Simulation summary

(0001) CdCl2-type CdBr2 surface (R-3m, rhombohedral) by r2SCAN+rVV10 => ionization potential 7.57 eV
(0001) 6R-PbI2 surface by r2SCAN+rVV10 => ionization potential 6.55 eV
(100) CuTcO4 surface (I-4, tetragonal) by r2SCAN+rVV10 => ionization potential 6.71 eV
(110) PbHfO4 surface (P-421m, tetragonal) by r2SCAN+rVV10 => ionization potential 7.37 eV